DFT results

Y₅In₃ (Cmmm, no. 65)
functional: r²SCAN
states at the Fermi level per eV per atom of its element (Y 4d): 0.80
states at the Fermi level per eV per atom of its element (In 5s): 0.015
states at the Fermi level per eV per atom of its element (In 5p): 0.35